Computed values

According to DFT (r2SCAN), Ho5Si3C (P63/mcm) has a Ho 5d projected DOS at the Fermi level (states/eV per Ho atom) of 0.68, a Si 3p projected DOS at the Fermi level (states/eV per Si atom) of 0.64 and a C 2p projected DOS at the Fermi level (states/eV per C atom) of 0.76.
At the DFT (r2SCAN) level, Sr2Pt7O18 (#2) shows a Sr 4d projected DOS at the Fermi level (states/eV per Sr atom) of 0.029, a Pt 5d projected DOS at the Fermi level (states/eV per Pt atom) of 0.25 and an O 2p projected DOS at the Fermi level (states/eV per O atom) of 0.15.
According to DFT (r2SCAN), BaMnIrP2 (I-4m2) has a Ba 5d projected DOS at the Fermi level (states/eV per Ba atom) of 0.12, a Mn 3d projected DOS at the Fermi level (states/eV per Mn atom) of 0.57, an Ir 5d projected DOS at the Fermi level (states/eV per Ir atom) of 0.42 and a P 3p projected DOS at the Fermi level (states/eV per P atom) of 0.12.
According to DFT (r2SCAN), Fe4Pd5Au (P4/mmm) has a Fe 3d projected DOS at the Fermi level (states/eV per Fe atom) of 0.91, a Pd 4d projected DOS at the Fermi level (states/eV per Pd atom) of 0.26 and an Au 5d projected DOS at the Fermi level (states/eV per Au atom) of 0.13.
At the DFT (r2SCAN) level, La2IrPdAg (#129) shows a La 5d projected DOS at the Fermi level (states/eV per La atom) of 0.40, a La 4f projected DOS at the Fermi level (states/eV per La atom) of 0.041, an Ir 5d projected DOS at the Fermi level (states/eV per Ir atom) of 0.093, a Pd 4d projected DOS at the Fermi level (states/eV per Pd atom) of 0.073 and an Ag 4d projected DOS at the Fermi level (states/eV per Ag atom) of 0.027.
At the DFT (r2SCAN) level, Y8C3Te2 (#2) shows an Y 4d projected DOS at the Fermi level (states/eV per Y atom) of 0.69, a C 2p projected DOS at the Fermi level (states/eV per C atom) of 0.082, a Te 5s projected DOS at the Fermi level (states/eV per Te atom) of 0.007 and a Te 5p projected DOS at the Fermi level (states/eV per Te atom) of 0.061.
At the DFT (r2SCAN) level, Mn5FeRh6 (#71) shows a Mn 3d projected DOS at the Fermi level (states/eV per Mn atom) of 0.29, a Fe 3d projected DOS at the Fermi level (states/eV per Fe atom) of 0.17 and a Rh 4d projected DOS at the Fermi level (states/eV per Rh atom) of 0.53.
At the DFT (r2SCAN) level, Hf2GaAl5 (Pbam) shows a Hf 5d projected DOS at the Fermi level (states/eV per Hf atom) of 0.70, a Ga 4s projected DOS at the Fermi level (states/eV per Ga atom) of 0.084, a Ga 4p projected DOS at the Fermi level (states/eV per Ga atom) of 0.19 and an Al 3p projected DOS at the Fermi level (states/eV per Al atom) of 0.19.